DFT results

Compound, System, Functional, Remark, Vertical emission energy for recombination of a conduction band electron with the defect in charge state +2 [eV]
monoclinic HfO2, "Rh_Hf center, spin-polarized, total moment 3 μB at charge state +2 and 2 μB at charge state +1", DD-r2SCAN, the same atoms are lower as another defect; the spin is unsure; a lower electronic state was found; such values missed their lab check, 4.53